DFT results

| Crystal | Symmetry | Method | Result |
|---|---|---|---|
| Ba3V2S8 | R-3m | r²SCAN+rVV10 | elastic constant (C11) 66.0 GPa; elastic constant (C12) 31.7 GPa; elastic constant (C13) 27.4 GPa; elastic constant (C33) 99.2 GPa; elastic constant (C44) 17.6 GPa; elastic constant (C14) 1.5 GPa |
| Na2MnUN4 | P2/m | r2SCAN | field gradient Vzz (Mn) -7.01 ×10²¹ V/m²; field gradient's asymmetry (Mn) 0.36; quadrupole coupling size (Mn) 55.9 MHz; highest NQR line (Mn) 16.4 MHz |
| Ti3Rh2Sn3 | P-62m | r2SCAN | colour CIELAB (L*) 78; colour CIELAB (a*) -1; colour CIELAB (b*) 4; colour CIELAB (C*) 4 |
| Mg2FeRh5Si2 | P4/mbm | r2SCAN | energy of formation -0.64 eV/atom |
| C14H10Cu2N6O | Pc | r²SCAN+rVV10 | field gradient Vzz (O) -13.0 ×10²¹ V/m²; field gradient's asymmetry (O) 0.40; quadrupole coupling size (O) 8.06 MHz; highest NQR line (O) 2.35 MHz |
| YHfSn | P4/nmm | r2SCAN | electrons per atom (filled shells, Y 4d) 2.0; band centre from the Fermi level (filled shells, Y 4d) -1.79 eV; electrons per atom (filled shells, Hf 5d) 3.0; band centre from the Fermi level (filled shells, Hf 5d) -1.39 eV; electrons per atom (filled shells, Sn 5s) 1.3; band centre from the Fermi level (filled shells, Sn 5s) -7.72 eV |
| ZrVO4 | I41md | r²SCAN+U shifted to the HSE06 gap | refractive index at 589 nm (across c) 2.74; refractive index at 589 nm (along c) 2.80 |
| CuAmF6 | Fm-3m | r2SCAN | net moment 0.50 μB/atom |
| Cu2GeSe2S | Cmc21 | r2SCAN | bulk over shear modulus 2.23; longitudinal sound speed 4.63 km/s; transverse sound speed 2.45 km/s; mean sound speed 2.74 km/s; Debye temperature 299 K; minimum lattice thermal conductivity 0.71 W/(m K) |
| K6Na2MnW6O24·12H2O | R-3m | r²SCAN+U | other spins edge below the valence band top 0.08 eV; other spins edge above the conduction band bottom 0.74 eV |
| KMgInAs2 | C2/m | HSE06 | calculated band gap 1.29 eV |
| YbMn2Si2 | I4/mmm | r2SCAN | absorption of a small sphere in water (400 to 700 nm) 14 μm²/μm³; absorption of a small sphere in water (700 to 1350 nm) 5.0 μm²/μm³ |
| Ba8P5At | I-4 | HSE06 | calculated least direct gap 1.76 eV; calculated band gap with spin-orbit coupling 1.71 eV; calculated least direct gap with spin-orbit coupling 1.71 eV |
| YbMnF5 | C2/c | r²SCAN+U | electrons per atom (filled shells, Yb 5d) 0.9; band centre from the valence band top (filled shells, Yb 5d) -5.28 eV; electrons per atom (filled shells, Yb 4f) 13.1; band centre from the valence band top (filled shells, Yb 4f) -1.68 eV; electrons per atom (filled shells, Mn 3d) 5.1; band centre from the valence band top (filled shells, Mn 3d) -2.55 eV |
| calcium titanium sulfide | P1 | r2SCAN | gap slope with pressure -83.8 meV/GPa; calculated gap slope with log volume 2.79 eV; calculated least direct gap slope with log volume 2.71 eV; hydrostatic bulk modulus 33.3 GPa |
| MoCrRhIr | Pmmm | r2SCAN | elastic constant (C11) 436 GPa; elastic constant (C12) 192 GPa; elastic constant (C13) 169 GPa; elastic constant (C22) 368 GPa; elastic constant (C23) 187 GPa; elastic constant (C33) 346 GPa |